DFT results

| Compound | Case | Functional | d_min(N_ads-Co_surf) [Å] |
|---|---|---|---|
| ZrCp(NMe2)3 adsorbed on bare Co(0001) | coverage 0.68 × 10¹⁴ cm⁻², molecular state | rev-vdW-DF2 | 2.13 |